At the RPBE on r2SCAN geometries level, vacancy-mediated Li diffusion in V2AlC [P63/mmc] (Al-site substitutional–vacancy pair, vacancy also on the Al site) (remark: not checked against measurements; activation energies built on it missed their lab check) shows a migration barrier within the (001) plane of 0.79 eV and a highest saddle-point energy for solute jumps, relative to the most stable solute–vacancy pair of 0.77 eV.

At the PBEsol on r2SCAN geometries level, vacancy-mediated Mg diffusion in RhAl [Pm-3m] (Rh-site substitutional–vacancy pair, vacancy also on the Rh site) (remark: not checked against measurements; an upper bound; activation energies built on it missed their lab check) shows a migration barrier in all three dimensions of 3.68 eV and a highest saddle-point energy for solute jumps, relative to the most stable solute–vacancy pair of 1.51 eV.

According to optB86b-vdW on r2SCAN geometries, vacancy-mediated Hf diffusion in Ta2C [P-3m1] (Ta-site substitutional–vacancy pair, vacancy also on the Ta site) (remark: not checked against measurements; activation energies built on it missed their lab check) has a migration barrier within the (001) plane of 3.30 eV, an upper limit on the migration energy for diffusion in all three dimensions of 5.88 eV and a highest saddle-point energy for solute jumps, relative to the most stable solute–vacancy pair of 2.07 eV.

At the optB86b-vdW on r2SCAN geometries level, vacancy-mediated Be diffusion in TiC [Fm-3m] (C-site substitutional–vacancy pair, vacancy also on the C site) (remark: not checked against measurements; activation energies built on it missed their lab check) shows a migration barrier in all three dimensions of 2.07 eV and a highest saddle-point energy for solute jumps, relative to the most stable solute–vacancy pair of 0.95 eV.

At the r²SCAN level, diffusion of the pair of substitutional Mg and a vacancy on Ti sites along the (011) twin boundary in C54 TiSi2 (with a the shortest axis and c the longest) (remark: not checked against measurements) shows a migration activation energy Ea,m parallel to [100] of 4.14 eV, a migration activation energy Ea,m parallel to [01-1] of 2.94 eV, an excess migration barrier over bulk for the easiest direction of -1.06 eV and a migration barrier in the easiest direction minus the bulk's, plus the segregation energy of -2.31 eV.

At the optB86b-vdW on r2SCAN geometries level, vacancy-mediated Si diffusion in Ta2AlC [P63/mmc] (Al-site substitutional–vacancy pair, vacancy also on the Al site) (remark: not checked against measurements; activation energies built on it missed their lab check) shows a migration barrier within the (001) plane of 0.70 eV and a highest saddle-point energy for solute jumps, relative to the most stable solute–vacancy pair of 0.50 eV.

At the PBEsol on r2SCAN geometries level, vacancy-mediated Pt diffusion in NbB2 [P6/mmm] (Nb-site substitutional–vacancy pair, vacancy also on the Nb site) (remark: not checked against measurements; activation energies built on it missed their lab check) shows a migration barrier within the (001) plane of 5.23 eV, an upper limit on the migration energy for diffusion in all three dimensions of 8.02 eV and a highest saddle-point energy for solute jumps, relative to the most stable solute–vacancy pair of 0.62 eV.

According to PBEsol, diffusion of the interstitial N along the coincidence interface of tetragonal MoSi2(110) with Ru(0001) (commensurate 7:19 supercell, rotated 4.2°, with Ru strained 1.6%/1.3%) (remark: the same calculation in r2SCAN missed its lab check; an idealized interface) has a migration activation energy Ea,m parallel to [-111] of 1.63 eV, a migration activation energy in-plane, at right angles to [-111] of 1.63 eV, an excess migration barrier over bulk for the easiest direction of 0.69 eV and a migration barrier in the easiest direction minus the bulk's, plus the segregation energy of -1.71 eV.